First-principles data

formula  space group  method  remark  energy of mixing ΔE_mix (reference states: Ta2WMo and Nb2WMo, both in space group P4/mmm) [meV per atom]
Mo2 Nb3 Ta1 W2  No. 107  DFT-LDA  doubtful: it includes the strain energy of another functional's geometry  -0.482